{"formula": "InGa3Se3S", "case": "free-standing 2D crystal", "xc": "DFT (PBEsol)", "electron affinity [eV]": 4.07}
{"formula": "rhombohedral Sr2P", "sg": "R-3m", "case": "(11-20) surface, 8.8 Å thick layer", "xc": "MS-B86bl", "electron affinity [eV]": 2.18}
{"formula": "rhombohedral In5P4As", "sg": "R-3m", "case": "(11-20) surface, 3.9 Å thick layer", "xc": "HSE06 hybrid DFT", "remark": "doubtful", "electron affinity [eV]": 4.44}
{"formula": "hexagonal SrRu2O6", "sg": "P6_3/mcm", "case": "(10-11) surface, 4.1 Å thick layer", "xc": "HISS", "electron affinity [eV]": 5.85}